Calculated properties

PBEsol+D3(BJ) predicts that Mg2ZnCdSe4 (I-4) (remark: doubtful: it includes the strain energy of another functional's geometry) has a formation energy of -0.84 eV per atom.
WC gives zinc telluride (ZnTe) (I4/m) (remark: doubtful: it includes the strain energy of another functional's geometry) a formation energy of -0.27 eV per atom. In experiments on ZnTe (zincblende (B3), F-43m), the formation enthalpy is -120 kJ/mol (298 K).
PBEsol+D3(BJ) gives AlPO4 (P21) (remark: doubtful: it includes the strain energy of another functional's geometry) a formation energy of -2.70 eV per atom. Experimentally, AlPO4 (berlinite, P3121) has a formation enthalpy of -1733.4 kJ/mol (298.15 K).
r2SCAN predicts that ZrAuGa (P6$_3$mc) has a formation energy of -0.69 eV per atom.
PBEsol gives Si5GeSn4 (R3m) a formation energy of 0.11 eV per atom.
LDA predicts that WMoTiC3 (P-6) (remark: doubtful: it includes the strain energy of another functional's geometry) has a formation energy of -0.16 eV per atom.
PET-OMAD-S (machine-learned potential) predicts that SrSn$_4$Se$_3$S$_2$ (Immm) has a formation energy of -0.78 eV per atom.
SCAN predicts that TiCuGaAl (Pmmm) (remark: doubtful: it includes the strain energy of another functional's geometry) has a formation energy of -0.46 eV per atom.